Simulation summary

| Formula | Space group | System | Method | Energy relative to the unstrained structure [meV atom⁻¹] | Average in-plane normal stress (+ tensile, − compressive) [GPa] |
|---|---|---|---|---|---|
| SnGe2Si2 | Cm | +1.5% biaxial strain in the (001) plane, other dimensions held | GFN1-xTB (tight binding) | 5.545 | 2.314 |
| La2Ni4Zn3Ge3 | P6/mmm | +1.2% biaxial strain in the (0001) plane | SevenNet-0 (machine-learned potential) | 2.110 | 1.625 |
| tetragonal HgK2O2 | I4/mmm | under biaxial strain of -3% in the (110) plane, other dimensions fixed | PBE | 13.42 | -3.649 |
| C15 TaV2 | Fd-3m | +1.2% biaxial strain in the (001) plane | PET-OMAD-S (machine-learned potential) | 2.844 | 2.555 |